Computed values

amorphous In-Ga-Zn oxide (In:Ga:Zn = 3:2:1), O atom (bonded to 2 In and 2 Ga; 3.87 Å from the defect) at interstitial H (charge +1; as a hydroxyl; nearest metals Ga at 2.4 Å, In at 2.5 Å, In at 2.8 Å, In at 2.9 Å and In at 3.0 Å); LAK on r²SCAN geometries (remark: such values missed their lab check; a learned potential made the glass; the sign means little, as η is near 1); C_Q(¹⁷O) 3.26 MHz